At the DFT-r2SCAN level, the (11-20) surface of MgSc4PdCu2 in R-3m (7.0 Å film) shows a surface energy γ of 1.3 J/m².

According to DFT-HSE06, the (110) surface of SrAg3Ga2 in C2/m (8.2 Å slab) (remark: doubtful: it includes the strain energy of another functional's geometry) has a surface energy γ of 0.8 J/m².

At the DFT-HSE06 level, the (11-20) surface of Mg4IrPtIn2 in P-6m2 (6.9 Å film) (remark: doubtful: it includes the strain energy of another functional's geometry) shows a surface energy γ of 1.1 J/m².

At the r2SCAN+SOC level, the (001) surface of Sc3SeS2 in Immm (16.7 Å film) shows a surface energy γ of 1.3 J/m².